First-principles data

compound, space group, theory, calculated energy band gap [eV]
MoCu, "Pmma, no. 51", optB86b-vdW, 0.00